First-principles data

r2SCAN with spin–orbit coupling run on Ag5 S6 Sr2 Y1 [C2/m, #12] finished: Eg (r2SCAN+SOC) = 1.67 eV
r2SCAN with spin–orbit coupling run on La2 Mg1 O12 Sr2 Ti3 [P2₁/c, #14] finished: Eg (r2SCAN+SOC) = 2.25 eV
r2SCAN with spin–orbit coupling run on C13H12ClN3O3 [Cc] finished: Eg (r2SCAN+SOC) = 2.57 eV
r2SCAN with spin–orbit coupling run on C₃H₅N₅ [P2₁/c, #14] finished: Eg (r2SCAN+SOC) = 3.97 eV
r2SCAN with spin–orbit coupling run on Ag2 Cd3 O14 P4 [P1̄, #2] finished: Eg (r2SCAN+SOC) = 2.36 eV
r2SCAN with spin–orbit coupling run on Cs1 F6 La1 Tl2 [R3, #146] finished: Eg (r2SCAN+SOC) = 4.60 eV
r2SCAN with spin–orbit coupling run on C₃H₁₄F₅N [P1̄, #2] finished: Eg (r2SCAN+SOC) = 8.38 eV
r2SCAN with spin–orbit coupling run on Cl6 Cs1 Rb2 Y1 [P2₁/c, #14] finished: Eg (r2SCAN+SOC) = 5.78 eV
r2SCAN with spin–orbit coupling run on C22H26CdCl2N6O12 [P-1] finished: Eg (r2SCAN+SOC) = 2.71 eV
r2SCAN with spin–orbit coupling run on Bi1 Cl6 Sc1 [C2, #5] finished: Eg (r2SCAN+SOC) = 3.23 eV
r2SCAN with spin–orbit coupling run on C₁₂H₁₁NO₃S₂ [P1̄, #2] finished: Eg (r2SCAN+SOC) = 1.14 eV
r2SCAN with spin–orbit coupling run on Cs3TlZn2Br8 [P-3m1] finished: Eg (r2SCAN+SOC) = 3.40 eV